Calculated properties

Task: estimate the r2SCAN+rVV10 result for the band of the bend of OH bonded to Si (mixed with the Si-O stretch of OH bonded to Si; motion of the slab's own bonds; 2 modes per cell) at the reacting site after the step O-Hf(C5H5)(NMe2)2* → O-HfH(C5H5)(NMe2)* + MeN=CH2 (earlier: HfCp(NMe2)3 binds at O-H and loses NMe2 as HNMe2) on low-cristobalite SiO2(101) (single-silanol coverage: 4.9 nm⁻²) (cell area 1.6 nm²) (remark: such values missed their lab check in r2SCAN+rVV10; the product may have lower forms).
Answer: harmonic freq. (intensity-weighted avg.) 996 cm-1 and harmonic frequency ω of the deuterated analog (D for H) 859 cm-1

Task: estimate the ωB97X-D3(BJ) result for gaseous BHCl⁻ (singlet, anion of: chlorohydridoboron).
Answer: harm. freq. (mode 1/3, ascending) 508 cm-1, harm. freq. (mode 2/3, ascending) 1009 cm-1 and harm. freq. (mode 3/3, ascending) 2238 cm-1

Q: What does r²SCAN give for a S–H defect pair (S_{O}–H_{i}) in m-HfO2 (charge -1, at a 3-fold site of O, C1 symmetry, local vibrational mode: the 3rd highest of 3)?
A: The ω_harm is 944 cm-1 and the harmonic vibrational frequency with ¹⁸O substituted for ¹⁶O at an O site 2.28 Å from the defect H atom is 941 cm-1.

Task: estimate the r²SCAN result for a substitutional N impurity (N_{Ge}) in diamond-cubic Ge in Fd-3m (at the measured lattice, charge 0, Td symmetry, local vibrational mode: the only one, 3-fold degenerate) (remark: the cell may be too small; may depend on the cell's size and k-points).
Answer: ω_harm 359 cm-1 and harmonic vibrational frequency with the defect's ¹⁴N replaced by ¹⁵N 348 cm-1